Simulation summary

crystal  case  method  remark  result
α-quartz silicon(IV) oxide  complex formed by an oxygen interstitial and hydrogen in an interstitial position, net spin 1 μB at charge 0 and 0 μB at charge -1, in a metastable form at charge -1  DD-r2SCAN  -  ΔQ (0/-1) 4.57 amu^½ Å; largest atomic displacement between the 0 and -1 charge states 0.52 Å
amorphous form of InGaZnO₄  O atom (bonded to 1 In, 1 Ga and 1 Zn; 3.91 Å from the defect) at an O vacancy holding one H (charge -1; as H on metal; the missing O was bonded to 2 In and 1 Ga; nearest metals In at 1.9 Å, In at 2.5 Å, Ga at 3.1 Å, Ga at 3.7 Å and Ga at 3.8 Å)  HSE06 on r2SCAN geometries  such values missed their lab check; a learned potential made the glass; it may ionize in a larger cell; metals trap two of the electrons, and in HSE06 such forms are almost never as stable as charge +1  NQCC C_Q for ¹⁷O 4.47 MHz